ScAlO3 perovskite in Pnma by Slack's formula on r2SCAN's elastic constants -> κ_lat at room temperature from Slack's equation 20.0 W/(m·K)